- amorphous In-Zn oxide (In:Zn = 5:1), In atom (bonded to 5 O; 2.77 Å from the defect) at interstitial H (charge +1; as a hydroxyl; nearest metals In at 2.6 Å, In at 2.8 Å, In at 2.9 Å, In at 2.9 Å and In at 3.1 Å): HSE06 on r2SCAN geometries (remark: such values missed their lab check, which had only other elements; a learned potential made the glass) ¹¹⁵In NMR quadrupolar coupling parameter C_Q 334 MHz
- amorphous In-Ga-Zn oxide (In:Ga:Zn = 3:2:1), In atom (bonded to 5 O and 1 H; to 6 O without the defect; 2.30 Å from the defect) at an O vacancy holding one H (charge +1; as H on metal; the missing O was bonded to 2 In and 1 Ga; nearest metals Ga at 1.8 Å, In at 2.2 Å, In at 2.3 Å, In at 3.6 Å and Ga at 3.7 Å): LAK on r2SCAN geometries (remark: such values missed their lab check, which had only other elements; a learned potential made the glass) ¹¹⁵In NMR quadrupolar coupling parameter C_Q 203 MHz